First-principles data

At the SevenNet-l3i5 (machine-learned potential) level, GeO2 [I41/amd] shows a ΔE relative to Ima2 of 52.98 meV per atom.